Calculated properties

orthorhombic Sr-Pd-Bi compound Sr2Pd3Bi5 in No. 36 was studied in phonons alone in r²SCAN, at 300 K, where its mean free path of conduction electrons at room temperature with the r2SCAN meta-GGA equals 2.7 nm.
Within phonons alone in r²SCAN, at 300 K, trigonal MoAlSi (molybdenum aluminum silicide) in No. 153 is found to have a mean free path of conduction electrons at room temperature with the r2SCAN meta-GGA of 4.4 nm.
monoclinic Pd5B2 (palladium boride) in No. 15 was studied in phonons alone in r²SCAN, at 300 K, where its mean free path of conduction electrons at room temperature with the r2SCAN meta-GGA equals 8.5 nm.
hexagonal GeNTi2 in No. 194 was studied in phonons alone in r²SCAN, at 300 K, where its mean free path of conduction electrons at room temperature with the r2SCAN meta-GGA equals 5.7 nm.